Computed values

According to HISS, an O vacancy holding one H in amorphous In-Mg oxide (In:Mg = 5:1) (remark: a learned potential made the glass; not checked against measurements; only 6 of 12 sites gave a value; leaves out sites that trap nothing; some of its traps are shallow in r2SCAN, and may ionise in a larger cell) has a standard deviation over sites of the transition level (+1/-1) of 0.36 eV and a standard deviation over sites of the transition level (+1/-1, after any downhill hop at each charge) of 0.42 eV.